Formula & Symmetry & System & Theory & Remark & Result \\
\hline
PbTl₂HgCl₄ & C2/m & - & r2SCAN0 & - & calculated E_g^dir 4.104 eV \\
Ag₂PtPd₃S₆ & P3̄m1 & pressure: 16 GPa & r²SCAN & - & lowest zone-center optical phonon frequency (negative if imaginary) 82.76 cm-1 \\
AgPtLa₂ & P4/mmm & - & HSE & - & calculated band gap 0.00 eV \\
TiGeSi2O8 & Immm & +0.8% biaxial strain in the (001) plane & r²SCAN & - & total (electronic + ionic) dielectric constant 20.9 \\
Al4NP3 & Amm2 & - & GGA-PBEsol & - & volume per atom 17.5 A^3/atom \\
CdBe₃Se₂Te₂ & Fmm2 & - & HSE & doubtful: it includes the strain energy of another functional's geometry & energy of mixing ΔE_mix (reference states: Be₂SeTe and Cd₂SeTe, both in space group P4̄m2) 50.52 meV atom⁻¹ \\
TaWAu8 & Cmmm & - & r²SCAN & - & enthalpy of formation 0.05 eV per atom \\
Ba2ZnCu & P4/mmm & on the lattice of Ba2AuCu & r²SCAN & doubtful & average v_F 3.703 10⁵ m/s \\